Simulation summary

LDA gives ScBiH2ClI3 in P3m1 (remark: doubtful: it includes the strain energy of another functional's geometry) an energy of formation of -0.94 eV/atom.